LaIrZn2 (space group R3m) | r²SCAN | Ir–Zn nearest-neighbor distance 2.52 Å | minimum Zn–Zn interatomic distance 2.66 Å | La–Zn nearest-neighbor distance 2.99 Å
La2PdPt (space group P21/m) | r²SCAN | Pd–Pt nearest-neighbor distance 3.04 Å | La–Pt nearest-neighbor distance 3.06 Å
Ca2AuZn4Si3 (space group P-4m2) | r²SCAN | Zn–Si nearest-neighbor distance 2.38 Å | Au–Zn nearest-neighbor distance 2.56 Å | Ca–Zn nearest-neighbor distance 3.13 Å
Li2CuRhO4 (space group P2/m) | r²SCAN | Cu–O nearest-neighbor distance 1.92 Å | Li–O nearest-neighbor distance 2.02 Å | Rh–O nearest-neighbor distance 2.02 Å